Zn₃CdMg₂O₆ in Pmmm, orthorhombic, +1.6% (001) biaxial strain | PET-OMat-S (machine-learned potential) | ΔE vs. the undeformed cell: 4.784 meV/atom | mean in-plane normal stress in the tension-positive convention: 4.407 GPa
Pd₃Ir₂ in Immm, orthorhombic, +1.2% [001]/[100] shear strain | MACE-MPA-0 (machine-learned potential) | ΔE vs. the undeformed cell: 0.377 meV/atom | tangential stress: 0.680 GPa
FeCoB2 in I-4m2, -1% uniaxial strain along [100] | MACE-MPA-0 (machine-learned potential) | ΔE vs. the undeformed cell: 0.493 meV/atom | uniaxial stress (tension positive): -1.975 GPa
NiPtCoCu in Pmmm, orthorhombic, biaxially strained by +1.5% in the (100) plane, cell otherwise fixed | EAM (force field) | ΔE vs. the undeformed cell: 6.245 meV/atom | mean in-plane normal stress in the tension-positive convention: 5.461 GPa
Mg₃CTe in Pm3̄m, cubic, -1.6% (001) biaxial strain | PBEsol+D3(BJ) | ΔE vs. the undeformed cell: 4.854 meV/atom | mean in-plane normal stress in the tension-positive convention: -2.907 GPa
BiPtY in F4̄3m, cubic, -0.8% [001] uniaxial strain | PW91 | ΔE vs. the undeformed cell: 0.554 meV/atom | uniaxial stress (tension positive): -0.853 GPa
Al₂Sc₃N₅ in R3̄m, rhombohedral, -4.5% (0001) biaxial strain | PET-OMat-S (machine-learned potential) | ΔE vs. the undeformed cell: 73.88 meV/atom | mean in-plane normal stress in the tension-positive convention: -27.73 GPa
SnAl₂Ga₂O₈ in C2/m, monoclinic, +3% [001] uniaxial strain | PET-OMAD-S (machine-learned potential) | ΔE vs. the undeformed cell: 6.870 meV/atom | uniaxial stress (tension positive): 6.598 GPa
Li2BaTa2O7 in I4/mmm, -1.5% uniaxial strain along [110] | PET-OMat-S (machine-learned potential) | ΔE vs. the undeformed cell: 2.080 meV/atom | uniaxial stress (tension positive): -3.571 GPa
zircon-type YAsO4 in I41/amd, +1.6% uniaxial strain along [100], other dimensions held | PET-MAD-S 1.6+D3(BJ) (machine-learned potential) | ΔE vs. the undeformed cell: 2.470 meV/atom | uniaxial stress (tension positive): 3.687 GPa
α-Si₃N₄, -2% [11̄00] uniaxial strain | r²SCAN | ΔE vs. the undeformed cell: 4.821 meV/atom | uniaxial stress (tension positive): -7.271 GPa
Zr₂Hf₂CN₃ in R3m, rhombohedral, +1% [0001] uniaxial strain | PET-OMat-S (machine-learned potential) | ΔE vs. the undeformed cell: 1.174 meV/atom | uniaxial stress (tension positive): 3.106 GPa